{"formula": "Ba3VSe5", "sg": "I4/mcm", "xc": "PBEsol", "minimum optical phonon frequency ω_min at the Γ point (imaginary modes negative) [1/cm]": 38.39}